DFT results

Task: estimate the r2SCAN result for Mn4Pd3Pt in I4/mmm.
Answer: net magnetic moment μ 0.00 μ_B/atom

Task: estimate the r2SCAN result for Mg3Rh2H12 in P-3 (remark: the crystal is unstable).
Answer: energy required to liberate one H2 molecule 0.07 eV per molecule